Calculated properties

With HSE, we obtain for YSc2InN4 [I4/mmm] a calculated lowest direct bandgap of 1.779 eV.